First-principles data

formula & symmetry & case & theory & remark & result \\
\hline
orthorhombic ordered Ta$_{0.25}$Nb$_{0.75}$Al$_{3}$ & Pmmm, no. 47 & - & DFT-PBE & - & DOS within ~0.4 eV of E$_{F}$ 0.162 states/eV per atom \\
Ta2MoSi6 & C222 & (001) surface, 13.1 Å film & DFT-PBE & - & vacuum work function 4.12 eV \\
orthorhombic MoReS$_{2}$Te$_{2}$ & Imm2, no. 44 & - & DFT-r2SCAN & - & DOS within ~0.4 eV of E$_{F}$ 0.388 states/eV per atom \\
trigonal ZrSeTe & P3m1, no. 156 & sheet, 3 layers thick & rev-vdW-DF2 & - & DOS within ~0.2 eV of E$_{F}$ 0.255 states/eV per atom \\
cubic Li$_{2}$AuGa & F$\bar{4}$3m, no. 216 & germanium incorporated on the gallium sublattice (GeGa), 1 out of 8 & SCAN & doubtful: it includes the strain energy of another functional's geometry & substitution energy 0.04 eV \\
(11$\bar{2}$0) trigonal ordered Mg$_{0.5}$Cd$_{0.5}$Te surface & P3m1, no. 156 & film thickness 9.2 Å & PBE0@PBE & - & calculated minimum vertical band gap 3.525 eV \\
(100) tetragonal ordered Ba$_{0.8}$Sr$_{0.2}$ surface & I4/m, no. 87 & film thickness 5.4 Å & DFT-r2SCAN & - & DOS within ~0.2 eV of E$_{F}$ 1.748 states/eV per atom \\
(100) orthorhombic ordered Zr$_{0.5}$Ti$_{0.5}$N surface & Pmmn, no. 59 & film thickness 6.2 Å & revPBE & - & vacuum work function 2.60 eV \\
CuS2 & Pnnm & - & DFT-PBEsol & - & DOS within ~0.2 eV of E$_{F}$ 0.443 states/eV per atom \\
tetragonal cobalt distannide (CoSn$_{2}$) & I4/mcm, no. 140 & (101) facet, film thickness 10.2 Å & r2SCAN+rVV10 & - & E$_{surf}$ 1.02 J/m^2 \\
(010) orthorhombic ordered Ge$_{0.5}$Si$_{0.5}$O$_{2}$ surface & P2$_{1}$2$_{1}$2, no. 18 & film thickness 7.0 Å & DFT-PBE & - & E$_{vac}$ − E$_{CBM}$ 4.47 eV \\
(110) orthorhombic ordered Zr$_{0.5}$Ti$_{0.5}$Si$_{2}$ surface & F222, no. 22 & film thickness 4.3 Å & DFT-r2SCAN & - & vacuum work function 3.53 eV \\